1. anatase titanium(IV) oxide [I4_1/amd], Ti-site Ni (Ni_Ti), charge +1, spin 1/2, about Cs symmetry, nucleus: Ti with 6 O at 1.87 to 2.39 Å, 2.39 Å from the atom with the most spin: HSE (remark: hardly checked against measurements for such a metal; a lower, rearranged state exists) ⁴⁷Ti principal hyperfine coupling constant (smallest in magnitude) 1.26 MHz, intermediate-magnitude principal value of the ⁴⁷Ti hyperfine tensor 1.26 MHz, ⁴⁷Ti hyperfine matrix eigenvalue with the largest absolute value 1.33 MHz, core contribution to A_iso(⁴⁷Ti) -0.32 MHz